{"compound": "ordered Sn0.25Si0.75", "space_group": "Pmmn", "system": "-4.5% uniaxial strain along [010]", "method": "GGA-PBEsol", "average volume per atom [Å³ per atom]": 23}